Calculated properties

crystal & case & functional & remark & result \\
\hline
thermal ALD of ZrAl3 on Al-terminated D023-ZrAl3(110) from ZrCpCl3, then AlI3, then H2 & doses: 10 Pa for 2 s then 100 Pa for 10 s then 100 Pa for 10 s, with 5 s purges & a mean-field microkinetic model on r2SCAN+rVV10//rev-vdW-DF2 (worse than guessing on published processes) & this model missed its lab check; the model has no sink for the precursor's carbon, so any that stays limits growth; saturation is unsure, as dense layers rebuild the surface; etching, with solid ZrC favoured; that may be false, as this functional puts deposition too far uphill & net number of Al atoms deposited per unit area per cycle at 400 °C -0.62 atoms/nm²; net number of Zr atoms deposited per unit area per cycle at 400 °C -0.21 atoms/nm² \\
thermal ALD of CuAl on Al/Cu-terminated η2-CuAl(001) (axes b < c < a) from Cu(acac)2, then AlH(CH3)2 & doses: 10 Pa for 2 s then 100 Pa for 10 s, with 5 s purges, acac: acetylacetonate & a mean-field microkinetic model on RPBE//rev-vdW-DF2 (worse than guessing on published processes) & this model missed its lab check; growth from the precursor alone may be false; the precursor already loosens a ligand as it lands; the model has no sink for the precursor's carbon, so any that stays limits growth; saturation is unsure, as dense layers rebuild the surface; growth, off the film's composition, with solid Al2O3 favoured; the co-reactant alone keeps depositing its own metal; not yet steady & net number of Al atoms deposited per unit area per cycle at 100 °C 1.2 atoms/nm²; net number of Cu atoms deposited per unit area per cycle at 100 °C 0.63 atoms/nm² \\